At the HSE06 level, the (101̄0) surface plane of CoAuSn₄ [R3̄m, no. 166] (film 7.7 angstroms in thickness) shows a work function of 4.46 eV.